1. trigonal TiV$_3$Mo$_2$C$_3$ (space group P3m1): DFT (LDA) (remark: doubtful: it includes the strain energy of another functional's geometry) ΔE$_f$ -0.46 eV atom⁻¹
2. trigonal Zn$_2$ZrN$_2$ (space group P$\bar{3}$m1): DFT (PBEsol) ΔE$_f$ -0.63 eV atom⁻¹
3. CoSn2 (space group I4/mcm): optB88-vdW ΔE$_f$ -0.04 eV atom⁻¹
4. cubic MgMnCr$_4$Se$_8$ (space group F$\bar{4}$3m): DFT (LDA) (remark: doubtful: it includes the strain energy of another functional's geometry) ΔE$_f$ -0.41 eV atom⁻¹
5. Sc2AlN3 (space group Pmmn): DFT (LDA) ΔE$_f$ -2.06 eV atom⁻¹
6. trigonal In$_3$Al$_3$PSb$_5$ (space group P3m1): revTPSS (remark: doubtful: it includes the strain energy of another functional's geometry) ΔE$_f$ -0.06 eV atom⁻¹
7. hexagonal WTaCu$_2$ (space group P$\bar{6}$m2): PET-OMAD-S (machine-learned potential) ΔE$_f$ 0.33 eV atom⁻¹
8. rhombohedral YSc$_2$InN$_4$ (space group R3m): DFT (PBEsol) ΔE$_f$ -1.44 eV atom⁻¹
9. cubic Ca$_6$Mg$_2$O (space group Fm$\bar{3}$m): DFT (PBEsol) ΔE$_f$ -0.67 eV atom⁻¹
10. Sr4Cd (space group Pm-3m): DFT (LDA) ΔE$_f$ 0.01 eV atom⁻¹
11. Zn3MgSeSTe2 (space group Pm): MACE-MPA-0 (machine-learned potential) ΔE$_f$ -0.70 eV atom⁻¹
12. cubic Mg$_4$AlNbO$_8$ (space group F$\bar{4}$3m): DFT (r2SCAN) ΔE$_f$ -3.08 eV atom⁻¹